| Formula | Symmetry | System | Functional | Computed bandgap energy [eV] | expt. |
|---|---|---|---|---|---|
| Mg3O7Zn4 | R3m, no. 160 | (0001) in-plane biaxial strain of +3% | r2SCAN | 1.71 | - |
| ordered InSe2.5S0.5 | P1, no. 1 | +2% [001] uniaxial strain, lateral dimensions fixed | rSCAN | 0.83 | - |
| Hf2Se4TaTe2 | P3m1, no. 156 | ε_[1-100] = -0.5%, uniaxial | HSEsol+SOC | 0.00 | - |
| AsBaIZn | R-3m, no. 166 | - | r²SCAN+rVV10 | 0.55 | - |
| SiSe2 (silicon diselenide) | I-42d, no. 122 | - | HSE06 | 3.42 | SiSe2 (phase not stated): band gap 2.4 eV |
| CdMnV | I4mm, no. 107 | - | HSE06 | 0.00 | - |
| GaAl5N3P3 | P3m1 | - | r2SCAN | 0.00 | - |
| ordered Mg0.4Cd0.6Se | R-3m, no. 166 | with the lattice vectors of Mg2Cd3S5 | PBEsol | 0.25 | - |